First-principles data

Crystal  System  Method  Remark  Initial-state O 1s core-level binding energy shift relative to the O average in the defect-free film [eV]  Initial-state O 1s core-level binding energy shift relative to the same atom in the defect-free structure [eV]
amorphous InGaZnO4  O atom (bonded to 1 In, 1 Ga and 1 Zn; 3.47 Å from the defect) at interstitial H (charge -1; as a hydroxyl; nearest metals Zn at 2.4 Å, Zn at 2.6 Å, In at 2.8 Å, In at 2.8 Å and In at 2.9 Å)  r2SCAN  not checked against measurements; a learned potential made the glass; it may ionize in a larger cell; metals trap two of the electrons, and in HSE06 such forms are almost never as stable as charge +1; without the cell's charged background, about 0.2 eV higher per unit of positive charge; with the core hole its sign may differ  -0.32  0.02